First-principles data

formula & space group & theory & volume per atom [Å3/atom] \\
\hline
orthorhombic GaInZn2Sr & No. 44 & PBEsol & 21.3 \\
Ca8Pd5AuZn2 & Fmm2 & MACE-MPA-0 (machine-learned potential) & 24.9 \\
trigonal Ag3ScY2S6 & No. 157 & SCAN+rVV10 & 22.1 \\
orthorhombic PdCaP & No. 26 & HISS & 19.7 \\